hybrid DFT (HSE06) run on cubic Zr-Ta-Co compound ZrTaCo4 (space group No. 216) finished: D(E) averaged from about 0.4 eV below to about 0.4 eV above EF = 0.524 states/eV per atom, spin polarization near EF = 39.13 %, largest atomic spin magnetic moment = 1.842 Bohr magnetons
MS-B86bl run on hexagonal scandium platinum selenide Sc6PtSe2 (space group No. 189), (10-10) surface, 19.4 Å thick film finished: work function = 3.13 eV
vdW-DF-C09 run on rhombohedral magnesium lanthanum hafnium oxide MgLa2HfO6 (space group No. 148), (11-20) surface, 11.4 Å thick film finished: CBM depth below vacuum = 1.84 eV
DFT (PBEsol) run on cubic barium arsenide Ba4As (space group No. 221) finished: D(E) averaged from about 0.4 eV below to about 0.4 eV above EF = 1.368 states/eV per atom, VRH shear modulus G = 9.17 GPa, polycrystalline Young's modulus (Hill) = 23.34 GPa, elastic modulus C11 = 40.20 GPa, elastic modulus C12 = 5.49 GPa, elastic modulus C44 = 5.81 GPa
vdW-DF run on trigonal niobium tungsten carbide Nb5WC3 (space group No. 156) finished: D(E) averaged from about 0.4 eV below to about 0.4 eV above EF = 0.457 states/eV per atom
DFT (r2SCAN) run on BiSeBr, neutral Br vacancy in a sheet, 36-atom supercell (remark: doubtful: differences from other cells or methods may come from unequal k-meshes, smearings or other settings) finished: largest atomic spin magnetic moment = 0.102 Bohr magnetons
HISS run on Ba3In5 (space group P63/mmc), neutral In vacancy (10-fold site), 32-atom cell finished: D(E) averaged from about 0.4 eV below to about 0.4 eV above EF = 0.433 states/eV per atom
DFT (r2SCAN) run on chalcopyrite ZnSnAs2 (space group I-42d), Sc substituting for Sn, 1 in 10 finished: calculated widest band gap in the vicinity of the Fermi level = 0.643 eV, calculated highest occupied to lowest unoccupied eigenvalue gap = 0.000 eV; vs experiment: undoped ZnSnAs2 (chalcopyrite, I-42d): band gap = 0.73 eV (300 K)
r2SCAN+SOC run on WN (space group Pm-3m), (110) surface, 3.9 Å film finished: calculated E_gap = 0.00 eV
DFT-LDA run on monoclinic NbSe2I2 (space group No. 12), freestanding sheet, layer count 2 finished: VBM depth below vacuum = 5.32 eV
DFT (PBEsol) run on triclinic barium magnesium antimonide Ba2Mg2Sb3 (space group No. 2), neutral Mg vacancy (site 1 of 2), 28-atom supercell (remark: doubtful: the moment doesn't fit the electron count, so bands are partly filled on this k-mesh) finished: net μ_spin per cell = 0.914 Bohr magnetons, largest atomic spin magnetic moment = 0.142 Bohr magnetons
MACE-MPA-0 (machine-learned potential) run on orthorhombic Ni-Li-Cu compound Ni7LiCu4 (space group No. 25) finished: bulk elastic modulus = 145 GPa
DFT (PBEsol) run on Pt2FeNi2Si2 (space group C2/m) finished: calculated E_gap = 0.00 eV
hybrid DFT (HSE06) run on orthorhombic calcium lanthanum telluride CaLa3Te4 (space group No. 65), neutral Ca vacancy, 32-atom supercell finished: D(E) averaged from about 0.4 eV below to about 0.4 eV above EF = 0.431 states/eV per atom
DFT-LDA run on CaSb2F12, sheet finished: CBM depth below vacuum = 6.05 eV
hybrid DFT (HSE06) run on tetragonal CaMgTe2Mo2O12 (space group No. 81) finished: median of the energy distribution of optical transitions = 8.388 eV
DFT (PBEsol) run on CaLaPd4Ga2 (space group P-6m2) finished: minimum optical phonon frequency ω_min at the Γ point (imaginary modes negative) = 52.57 cm⁻¹
DFT (PBEsol) run on tetragonal barium copper arsenide BaCuAs (space group No. 109), (110) surface, 6.2 Å thick film finished: calculated E_gap = 0.66 eV
BEEF-vdW run on tetragonal Rb2TeBr4I2 (space group No. 87), (101) surface, 19.1 Å thick film finished: VBM depth below vacuum = 6.18 eV
BEEF-vdW run on tetragonal yttrium cobalt phosphide YCo2P2 (space group No. 129), substitutional Ru on the Co site (4-fold site), substitution level 1/16 finished: D(E) averaged from about 0.4 eV below to about 0.4 eV above EF = 0.515 states/eV per atom, spin polarization near EF = 5.35 %, largest atomic spin magnetic moment = 0.536 Bohr magnetons
DFT-LDA run on barium magnesium fluoride BaMgF4, thin (010)-oriented layer, around 7 Å in thickness finished: CBM depth below vacuum = 1.99 eV
hybrid DFT (HSE06) run on trigonal Pd3Ni3Ge2Si (space group No. 157), neutral Ge-on-Ni antisite, 27-atom supercell finished: D(E) averaged from about 0.4 eV below to about 0.4 eV above EF = 0.225 states/eV per atom
DFT (PBEsol) run on orthorhombic indium gallium arsenide InGa3As4 (space group No. 25), neutral interstitial Cu atom, 32-atom cell, μi = μi(pure element) (remark: doubtful: the cell, or its vacuum, may be too small for this result) finished: energy of formation = 1.75 eV
DFT (r2SCAN) run on orthorhombic Au-Ga compound AuGa (space group No. 62), (110) surface, 7.8 Å thick film (remark: doubtful) finished: D(E) averaged from about 0.2 eV below to about 0.2 eV above EF = 0.286 states/eV per atom